DFT results

Q: What does B2GP-PLYP-D3(BJ)//ωB97X-D3(BJ) give for the electron-induced dipolar dissociation of gaseous B(SiH3)Cl2 into BCl2⁺ and SiH3⁻ (remark: not checked against measurements)?
A: The thermochemical onset at 0 K is 9.68 eV.

Q: What does PBE0-D3(BJ)//ωB97X-D3(BJ) give for e + AlF(NH2) → F + Al(NH2)+ + 2e (dissociative ionization, gas phase) (remark: not checked against measurements)?
A: The thermochemical onset at 0 K is 13.23 eV.

Q: What does PBE0-D3(BJ)//ωB97X-D3(BJ) give for the gas-phase ion-pair formation e⁻ + SnF4(PMe3) → SnF4⁻ + PMe3⁺ + e⁻ (remark: not checked against measurements)?
A: The thermochemical onset at 0 K is 6.58 eV.

Task: estimate the PBE0-D3(BJ)//ωB97X-D3(BJ) result for dissociative electron attachment to gas-phase SnF2(OH) yielding F⁻ and SnF(OH) (remark: not checked against measurements).
Answer: thermochemical onset at 0 K -0.54 eV

Q: What does B2GP-PLYP-D3(BJ)//ωB97X-D3(BJ) give for the gas-phase dissociative electron attachment e⁻ + YCl → Y + Cl⁻ (remark: not checked against measurements; an atom's spin-orbit lowering may be too small)?
A: The thermochemical onset at 0 K is 1.79 eV.

Task: estimate the ωB97M-V//ωB97X-D3(BJ) result for the gas-phase dissociative ionization e⁻ + Mo(NtBu)2Br → Mo(NtBu)2⁺ + Br + 2 e⁻ (remark: not checked against measurements).
Answer: thermochemical onset at 0 K 10.33 eV

Task: estimate the CCSD(T)//ωB97X-D3(BJ) result for electron-impact ion-pair formation from gas-phase AsOBr3 giving AsBr3⁺ and O⁻ (remark: not checked against measurements).
Answer: thermochemical onset at 0 K 11.52 eV

Q: What does ωB97M-V//ωB97X-D3(BJ) give for electron-impact ion-pair formation from gas-phase SnF2I giving SnF2⁺ and I⁻ (remark: not checked against measurements)?
A: The thermochemical onset at 0 K is 8.57 eV.